DFT results

As measured, CaAl2SiO6 (Ca-Tschermaks (clinopyroxene), C2/c) has a density of 3.438 g/cm³ (X-ray density). According to DFT (r2SCAN), CaAl₂SiO₆ in C2 has a density of 3.44 g/cc, an E_compound − E_competing phases of 20 meV per atom and a cohesive energy (E_coh) of 6.39 eV atom⁻¹.

At the DFT (r2SCAN) level, Ag₅Hg₂Cl₉ in P-1 shows a density of 5.43 g/cc and a cohesive energy (E_coh) of 2.35 eV atom⁻¹.

At the r2SCAN+rVV10 level, ZnPt(CN)₆ in Fm-3m shows a density of 2.36 g/cc, an E_compound − E_competing phases of 431 meV per atom and a cohesive energy (E_coh) of 5.60 eV atom⁻¹.

According to DFT (r2SCAN), Na4OBr2 in I4/mmm has a density of 2.98 g/cc, an E_compound − E_competing phases of 1 meV per atom and a cohesive energy (E_coh) of 3.03 eV atom⁻¹.

In the lab, SnS (Pnma) shows a density of 5.08 g/cm³ (orthorhombic) and a cohesive energy of 682 kJ/mol (heats of formation). At the DFT (PBE) level, herzenbergite (stannous sulfide) shows a density of 4.88 g/cc, an E_compound − E_competing phases of -116 meV per atom and a cohesive energy (E_coh) of 3.57 eV atom⁻¹.

At the DFT (r2SCAN) level, Eu₂IF₃ in P-3m1 shows a density of 6.80 g/cc, an E_compound − E_competing phases of 33 meV per atom and a cohesive energy (E_coh) of 4.91 eV atom⁻¹.

According to DFT (r2SCAN), Li2MnF6 in R32 has a density of 1.07 g/cc, an E_compound − E_competing phases of 144 meV per atom and a cohesive energy (E_coh) of 4.12 eV atom⁻¹.

At the DFT (r2SCAN) level, scandium orthotantalate in Cmmm shows a density of 6.76 g/cc and a cohesive energy (E_coh) of 7.32 eV atom⁻¹.

At the r2SCAN+U level, MnB₂O₄ in C2 shows a density of 3.30 g/cc.

According to DFT (PBE), caesium tetrabromocadmate in P2₁/m has a density of 3.65 g/cc, an E_compound − E_competing phases of -11 meV per atom and a cohesive energy (E_coh) of 2.56 eV atom⁻¹.

At the DFT (PBE) level, ScMgPt in Fddd shows a density of 7.30 g/cc, an E_compound − E_competing phases of 111 meV per atom, a cohesive energy (E_coh) of 4.49 eV atom⁻¹ and a density of states at the Fermi energy of 0.84 per eV per atom.

At the DFT (PBE) level, K₂CoH₇ in P3m1 shows a density of 1.85 g/cc, an E_compound − E_competing phases of 34 meV per atom and a cohesive energy (E_coh) of 2.41 eV atom⁻¹.